DFT results

SnGe2(110) surface in Imma, No. 74, 6.0 Å slab, dangling bonds saturated with H by PET-OMat-S (machine-learned potential) -> surface energy referenced to the bulk and molecular H2 0.306 J/m2